Computed values

## C6H12S2 (P-1, #2), at 1.5 GPa
r2SCAN+D3(BJ) results
mean atomic volume: 8.8 A^3/atom

## RuAs4 (C2221, #20)
DFT (LDA) results
lowest zone-center optical phonon frequency (negative if imaginary): 96.92 1/cm